Simulation summary

r2SCAN meta-GGA predicts that Ta3Hf2Si4 (P2_1/c) has a shear modulus G of 122 GPa and an elastic modulus of 303 GPa.
r2SCAN meta-GGA predicts that CaLaBi (I4/mmm) has a ΔH_f of -0.9 eV per atom.
r2SCAN meta-GGA predicts that Mg3TeO6 (R-3) has an elongation of the Wulff shape of 1.02, a particle flatness (Wulff model) of 1, a Wulff area ratio A_{hkl}/A_total for the dominant form of 44 %, an area-averaged γ of the equilibrium crystal shape (ECS) of 1.37 J m⁻², a formation energy E_f of 5 nm NPs of -2.216 eV per atom and a sphericity of the equilibrium crystal shape of 0.94.
Experiment gives MgSb2O4 (P42/mbc) a density of 5.09 g/cm³. r2SCAN meta-GGA predicts that MgSb2O4 (P4_2/mbc) has a crystal density of 5.11 g/cm3, an energy relative to competing phases of -53 meV atom⁻¹ and a cohesive energy of the solid of 4.51 eV per atom.
r2SCAN+rVV10 gives the (010) surface of Cu16Cd8Sn7RuTe16S16 (Fmm2) a surface energy of 0.5 J m⁻².
r2SCAN meta-GGA gives Fe3Co2 (R-3m) an energy cost of the most favourable interchange of two atoms of different species of 0.11 eV.
r2SCAN meta-GGA predicts that the dilute limit of Sc doping in Zr3N (R-3c) has a dissolution energy of scandium of 0.14 eV, an enthalpy of solution of Sc at saturation of 0.41 eV and a volume change per Sc solute atom of -0.3 Å3.
r2SCAN meta-GGA predicts that Ca5Si2N6 (C2/m) has a ΔH_f of -1.3 eV per atom.
HSE06 with spin-orbit coupling predicts that CdCu2GeSe2S2 (Pmn2_1) has a ΔE_g (smallest vertical gap minus band gap, HSE06 with SOC) of 0.00 eV and a spin–orbit lowering of the HSE06 gap E_g of 0.02 eV.
r2SCAN meta-GGA predicts that Ti3NiZn2 (P4mm) (remark: the magnetic order is undecided) has a maximum local magnetic moment of 0.32 Bohr magnetons, a net magnetization of 0.00 T, an absolute value of the spin polarization at E_F of 0.00 % and a ferromagnetic stabilization energy relative to the lowest competing magnetic order of -1 meV per magnetic atom.
In the lab, TaB (Cmcm) shows a density of 14.19 g/cm³ (orthorhombic, theoretical density). r2SCAN meta-GGA predicts that TaB (Cmcm) has a crystal density of 14.18 g/cm3, an energy relative to competing phases of -69 meV atom⁻¹, a cohesive energy of the solid of 7.96 eV per atom and a density of states at the Fermi level of 0.20 per eV per atom.
r2SCAN meta-GGA predicts that CaYMg6 (Amm2) has a crystal density of 2.20 g/cm3, an energy relative to competing phases of 38 meV atom⁻¹, a cohesive energy of the solid of 2.12 eV per atom and a density of states at the Fermi level of 0.66 per eV per atom.